Simulation summary

TaBiF$_8$ (space group P2$_1$/m, #11) by r2SCAN+rVV10 => single-crystal elastic constant C11 39.2 GPa, single-crystal elastic constant C12 18.8 GPa, single-crystal elastic constant C13 28.1 GPa, single-crystal elastic constant C22 56.3 GPa, single-crystal elastic constant C23 20.8 GPa, single-crystal elastic constant C33 69.2 GPa
Mg2CrWO6 (space group P21/c) by r2SCAN+U => single-crystal elastic constant C11 308 GPa, single-crystal elastic constant C12 151 GPa, single-crystal elastic constant C13 111 GPa, single-crystal elastic constant C22 385 GPa, single-crystal elastic constant C23 118 GPa, single-crystal elastic constant C33 336 GPa